DFT results

reconstructed bare monoclinic HfO$_2$(001) with O then replaced by 2 F at 11.4 per nm², recoil ejection of HfF4 from the surface, outward-normal kick to the whole HfF$_4$ group incl. shared ligands, 2 Hf-O, 1 Hf-F and 4 F-Hf bonds to the surface, Hf 1.22 Å below the highest atom, 1.06 nm² cell, 0 K, one trajectory, 19.1 eV recoil by r2SCAN molecular dynamics (remark: may be off, as the trajectory didn't conserve energy well) => sum of the sphere-projected local magnetic moments on the HfF$_4$ at 134.59 fs 0.00 μB, sum of the sphere-projected local magnetic moments on the HfF$_4$ at 164.08 fs 0.00 μB, sum of the sphere-projected local magnetic moments on the HfF$_4$ at 195.78 fs 0.00 μB, sum of the sphere-projected local magnetic moments on the HfF$_4$ at 235.88 fs 0.00 μB, sum of the sphere-projected local magnetic moments on the HfF$_4$ at 275.18 fs 0.00 μB, sum of the sphere-projected local magnetic moments on the HfF$_4$ at 316.13 fs 0.00 μB